| compound | theory | barrier height from the separately adsorbed reactants [eV] |
|---|---|---|
| surface reaction CH₂C(O)CHCC(C)CC* + O* ⟶ CHC(O)CHCC(C)CC* + OH* on the Ru(10-11) slab | RPBE//rev-vdW-DF2 | 1.19 |